Formula	Symmetry	Method	N(EF) [per eV per atom]
Ba2CrH6	Fm-3m	r2SCAN	0.30
Ba4Ga3Si	Pmm2	r2SCAN	0.40
AcRu2B2	Fddd	r2SCAN	0.42
La5SiTe4	I4/m	r2SCAN+rVV10	0.54
CaSn2Bi	P4/mmm	r2SCAN+rVV10	0.57
CaCuZn4	Pmma	r2SCAN	0.39
Dy2NiSn6	Cmmm	r2SCAN	0.32
CoNi	P-3m1	r2SCAN	0.72
Gd2Re3Si5	P4/mnc	r2SCAN	0.38
AgVTe4	C2/m	r2SCAN+rVV10	0.21
SmNiGe3	Cmmm	r2SCAN	0.26
H2ICl2	C2/c	r2SCAN+rVV10	0.072
Hf5VN6	C2/m	r2SCAN	0.34
WNi2Rh6	C2/m	r2SCAN	1.01
Mg2Rh3In	P4/mmm	r2SCAN	0.39
Ti3InCN	P-3m1	r2SCAN	0.43